Calculated properties

ωB97M-V//ωB97X-D3(BJ) gives bond scission of SrH⁺ in vacuum leading to separated Sr⁺ and H (remark: not checked against measurements) an energy of dissociation at 0 K of 2.23 eV.
ωB97M-V//ωB97X-D3(BJ) predicts that the gas-phase dissociation PtCp(OH)⁻ (rearranged) → Pt(OH) + Cp⁻ (remark: not checked against measurements) has an energy of dissociation at 0 K of 3.10 eV.
ωB97M-V//ωB97X-D3(BJ) predicts that the gas-phase dissociation BH(PH3)⁺ → B(PH3) + H⁺ (remark: not checked against measurements; a ground state's spin is unsure) has an energy of dissociation at 0 K of 10.34 eV.
ωB97M-V//ωB97X-D3(BJ) gives GeBr₃⁺ formation from gaseous GeFBr₃⁺ by neutral loss of F (remark: not checked against measurements) an energy of dissociation at 0 K of 2.40 eV.
ωB97M-V//ωB97X-D3(BJ) gives the gas-phase dissociation IrH(CO)3⁻ → Ir(CO)3 + H⁻ (remark: not checked against measurements) an energy of dissociation at 0 K of 3.96 eV.
ωB97M-V//ωB97X-D3(BJ) gives the gas-phase dissociation BCl2(Me-amd)⁺ → BCl(Me-amd) + Cl⁺ (Me-amd: N,N'-dimethylacetamidinato) (remark: not checked against measurements) an energy of dissociation at 0 K of 9.15 eV.
ωB97M-V//ωB97X-D3(BJ) predicts that the gas-phase dissociation W(NtBu)2(NMe2)2⁻ → W(NtBu)(NMe2)2 + NtBu⁻ (remark: not checked against measurements) has an energy of dissociation at 0 K of 5.18 eV.
ωB97M-V//ωB97X-D3(BJ) predicts that gas-phase elimination of an atomic oxygen anion from CrO₂(OH)⁻ to leave CrO(OH) (remark: not checked against measurements; unsure, as CCSD(T) disagrees; the double hybrid and the other functionals disagree) has an energy of dissociation at 0 K of 5.69 eV.
ωB97M-V//ωB97X-D3(BJ) gives the gas-phase dissociation GeMe2(OMe)⁺ → GeMe(OMe) + CH3⁺ (remark: not checked against measurements) an energy of dissociation at 0 K of 4.92 eV.
ωB97M-V//ωB97X-D3(BJ) gives the gas-phase dissociation InMe(acac)⁻ → In(acac)⁻ + CH3 (acac: acetylacetonato) (remark: not checked against measurements) an energy of dissociation at 0 K of 2.31 eV.
ωB97M-V//ωB97X-D3(BJ) predicts that the gas-phase dissociation BuPO3H2⁻ → CH2CH2P(O)(OH)2⁻ (rearranged) + C2H5 (parent molecule: butylphosphonic acid) (remark: not checked against measurements; more diffuse functions might bind the anion more; the ion is at best metastable) has an energy of dissociation at 0 K of -0.08 eV.
ωB97M-V//ωB97X-D3(BJ) gives the gas-phase dissociation SiHMeCl⁻ → SiMeCl + H⁻ (remark: not checked against measurements) an energy of dissociation at 0 K of 3.24 eV.
ωB97M-V//ωB97X-D3(BJ) gives the gas-phase dissociation NiH(acac)⁺ → NiH⁺ + acac (acac: acetylacetonato) (remark: not checked against measurements) an energy of dissociation at 0 K of 3.66 eV.
ωB97M-V//ωB97X-D3(BJ) gives the gas-phase dissociation GaMe2(NiPr2)⁺ → GaMe2⁺ + NiPr2 (remark: not checked against measurements) an energy of dissociation at 0 K of 2.22 eV.
ωB97M-V//ωB97X-D3(BJ) gives gas-phase elimination of an atomic iodine anion from HfOI₂⁻ to leave HfOI (remark: not checked against measurements) an energy of dissociation at 0 K of 2.92 eV.
ωB97M-V//ωB97X-D3(BJ) gives the gas-phase dissociation AlMe(NEt2)⁺ → Al(NEt2)⁺ + CH3 (remark: not checked against measurements) an energy of dissociation at 0 K of 3.66 eV.
ωB97M-V//ωB97X-D3(BJ) gives the gas-phase dissociation CBr2⁻ → CBr + Br⁻ (remark: not checked against measurements) an energy of dissociation at 0 K of 1.29 eV.
ωB97M-V//ωB97X-D3(BJ) predicts that the Cr(CO)₃⁺ + CO dissociation channel of isolated Cr(CO)₄⁺ (remark: not checked against measurements; far from the other functionals; a ground state's spin is unsure) has an energy of dissociation at 0 K of 0.71 eV.
ωB97M-V//ωB97X-D3(BJ) gives cleavage of free HfCl₂(OH)₂⁺ into HfCl(OH)₂ and Cl with the charge retained on the Cl fragment (remark: not checked against measurements) an energy of dissociation at 0 K of 7.65 eV.
ωB97M-V//ωB97X-D3(BJ) predicts that the gas-phase dissociation AcOnBu⁻ (in loosely held pieces) → CH3CH2CH2CH2O⁻ + CH3CO (parent molecule: butyl acetate) (remark: not checked against measurements; the ion is at best metastable) has an energy of dissociation at 0 K of 2.30 eV.
ωB97M-V//ωB97X-D3(BJ) predicts that the gas-phase dissociation AgCl(PMe3)⁻ → AgCl⁻ + PMe3 (remark: not checked against measurements; the ion is at best metastable; a dipole-bound anion wouldn't show in this basis) has an energy of dissociation at 0 K of 0.23 eV.
ωB97M-V//ωB97X-D3(BJ) predicts that the NiCl₂⁺ + H₂O dissociation channel of isolated NiCl₂(OH₂)⁺ (remark: not checked against measurements; spin-contaminated; a ground state's spin is unsure) has an energy of dissociation at 0 K of 2.00 eV.
ωB97M-V//ωB97X-D3(BJ) gives the gas-phase dissociation Rh(acac)(cod)⁺ → Rh(acac) + cod⁺ (acac: acetylacetonato, cod: 1,5-cyclooctadiene) (remark: not checked against measurements; a ground state's spin is unsure; spin-contaminated) an energy of dissociation at 0 K of 5.28 eV.
ωB97M-V//ωB97X-D3(BJ) gives the gas-phase dissociation H2CN⁺ (rearranged) → CH2 + N⁺ (parent molecule: methaniminyl radical) (remark: not checked against measurements) an energy of dissociation at 0 K of 13.63 eV.